With r2SCAN, we obtain for CaY2Pd2 in P4/mbm a ħω_p (intraband, unscreened) of 3.14 eV, a minimum unscreened ħω_p over polarizations of 3.07 eV, a lowest plasmon frequency of 10.23 eV, a LSPR quality factor −ε′/ε″ (λ = 633 nm) of 0.41, a total solar absorptance of an opaque surface of 40 % and a VLT (10 nm film) of 38 %.

With r2SCAN, we obtain for Sc3Ru2Pd in P4/mmm a ħω_p (intraband, unscreened) of 4.80 eV, a minimum unscreened ħω_p over polarizations of 4.65 eV, a LSPR quality factor −ε′/ε″ (λ = 633 nm) of 0.11, a total solar absorptance of an opaque surface of 42 %, a VLT (10 nm film) of 35 % and an average imaginary part of the interband relative permittivity (800–2500 nm) of 31.

With r2SCAN, we obtain for Ti6In2C in Fm-3m a ħω_p (intraband, unscreened) of 2.25 eV, a lowest plasmon frequency of 14.76 eV, a total solar absorptance of an opaque surface of 47 %, a VLT (10 nm film) of 23 % and an average imaginary part of the interband relative permittivity (800–2500 nm) of 31.

Calculations on YScRuIn in P4mm with r2SCAN yield a ħω_p (intraband, unscreened) of 4.22 eV, a minimum unscreened ħω_p over polarizations of 3.88 eV, a lowest plasmon frequency of 12.41 eV, a LSPR quality factor −ε′/ε″ (λ = 633 nm) of 0.02, a total solar absorptance of an opaque surface of 46 % and a VLT (10 nm film) of 27 %.